At the LAK level, SrCaRu4P4 in Cmmm, orthorhombic (remark: doubtful: it includes the strain energy of another functional's geometry) shows an energy of mixing from SrRu2P2 and CaRu2P2 in the I4/mmm structure of 30.11 meV/atom.